## HfC<sub>2</sub> (P6/mmm)
r2SCAN meta-GGA results
cell volume per atom: 9.7 A^3/atom

## LaScO<sub>3</sub> (lanthanum scandium oxide) (R3c)
DFT (PBEsol) results
lowest zone-center optical phonon frequency (negative if imaginary): 83.04 cm^-1